{"formula": "TaW2MoN4", "sg": "P-6m2", "case": "(11-20) surface, 5.7 Å film", "xc": "r2SCAN+SOC", "vacuum work function [eV]": 4.0}
{"formula": "Y4Ru2Ag(0001)", "sg": "R-3m", "case": "t_film = 7.7 Å", "xc": "PBEsol", "vacuum work function [eV]": 2.7}
{"formula": "ZrNb3Al2C2(11-20)", "sg": "P3m1", "case": "t_film = 7.8 Å", "xc": "optB88-vdW", "vacuum work function [eV]": 3.2}
{"formula": "TiNiCu2(001)", "sg": "P4/nmm", "case": "t_film = 10.4 Å", "xc": "TM", "vacuum work function [eV]": 4.8}
{"formula": "Hf3Co2NiSi3(11-20)", "sg": "P3m1", "case": "t_film = 7.9 Å", "xc": "HSE06", "vacuum work function [eV]": 3.8}
{"formula": "Pt2NiCu3(100)", "sg": "C2/m", "case": "t_film = 3.9 Å", "xc": "HSE12s", "vacuum work function [eV]": 4.8}
{"formula": "LuHCl", "sg": "R-3m", "case": "sheet, 1 layer", "xc": "vdW-DF-cx", "vacuum work function [eV]": 3.2}
{"formula": "ZrPdSb", "sg": "Pnma", "case": "(001) surface, 15.8 Å film", "xc": "HSE06", "vacuum work function [eV]": 3.7}
{"formula": "LaRhPF", "sg": "P4/nmm", "case": "(100) surface, 5.8 Å film", "xc": "r2SCAN+SOC", "vacuum work function [eV]": 3.5}
{"formula": "MgZrSb", "case": "(001)-oriented slab, approximately 7 Å thick, indexed in the unit cell of the ordered structure", "xc": "WC", "vacuum work function [eV]": 3.6}
{"formula": "RhPt3(100)", "sg": "I4/mmm", "case": "t_film = 3.9 Å", "xc": "HSE06", "vacuum work function [eV]": 5.7}
{"formula": "ScZrRh2(110)", "sg": "Fm-3m", "case": "t_film = 4.6 Å", "xc": "HSEsol", "remark": "doubtful", "vacuum work function [eV]": 3.8}
{"formula": "cementite-type Cr3C(010)", "case": "t_film = 16.5 Å", "xc": "HSE12s", "vacuum work function [eV]": 4.4}
{"formula": "Ca2CuO2Cl2(100)", "sg": "I4/mmm", "case": "t_film = 9.6 Å", "xc": "HSEsol", "remark": "doubtful", "vacuum work function [eV]": 4.7}
{"formula": "Mn3B2(101)", "sg": "P4/mbm", "case": "t_film = 6.4 Å", "xc": "HISS", "remark": "doubtful", "vacuum work function [eV]": 4.1}
{"formula": "PdNi2Sn4", "sg": "C2/m", "case": "(110) surface, 11.6 Å film", "xc": "HSE06", "vacuum work function [eV]": 4.5}